| Compound | Space group | Case | Functional | Remark | Static ε$_{r}$ | lab value |
|---|---|---|---|---|---|---|
| rhombohedral potassium lutetium sulfide | R$\bar{3}$m, No. 166 | - | DFT-PBE | - | 13 | - |
| cubic disodium oxide | Fm$\bar{3}$m, No. 225 | - | DFT (LDA) | - | 7 | static permittivity 15 (at 450 MHz) |
| hexagonal In$_{3}$Br$_{2}$I | P$\bar{6}$m2, No. 187 | - | DFT-PBEsol | doubtful | 29 | - |
| trigonal BeZnSeTe | P3m1, No. 156 | +0.75% biaxial strain in the (0001) plane | DFT-PBE | doubtful | 10 | - |
| monoclinic aluminium sulphide | Cc, No. 9 | on the lattice of Ga2S3 | DFT-PBEsol | - | 9 | - |
| trigonal BAlN$_{2}$ | P3m1, No. 156 | - | DFT-PBEsol | - | 10 | - |
| anatase TiO2 | I41/amd | at 6 GPa | DFT-PBEsol | - | 43 | TiO2 (anatase, I41/amd) at ambient pressure: static permittivity 30 |
| tetragonal Al$_{3}$PAs$_{2}$ | I$\bar{4}$m2, No. 119 | +2.25% uniaxial strain along [100], other dimensions held | DFT (LDA) | - | 11 | - |
| monoclinic ordered Hf$_{0.5}$Zr$_{0.5}$S$_{2}$ | P2$_{1}$/m, No. 11 | - | DFT-PBE | doubtful | 19 | - |
| rhombohedral ordered Cs$_{0.5}$K$_{0.5}$Cl$_{0.5}$I$_{0.5}$ | R3m, No. 160 | +3.38% shear strain between [1-100] and [0001] | DFT-PBE | - | 6 | - |
| RbBe2BO3F2 | R32 | - | DFT-PBE | - | 5 | - |
| quartz-type beryllium difluoride | P3$_{1}$21, No. 152 | +0.75% shear strain between [11-20] and [0001] | DFT-PBE | - | 3 | - |
| orthorhombic GaSBr | Pmmn, No. 59 | -2.4% uniaxial strain along [010] | PBE+D3(BJ) | - | 22 | - |
| KAsO2 | Pbcm | +2% biaxial strain in the (100) plane, other dimensions held | DFT-PBEsol | - | 8 | - |
| LiCu4BiO4 | C2 | - | DFT-PBEsol | doubtful | 14 | - |
| cubic potassium fluoride | Fm$\bar{3}$m, No. 225 | - | DFT-PBE | - | 6 | static permittivity 5.46 |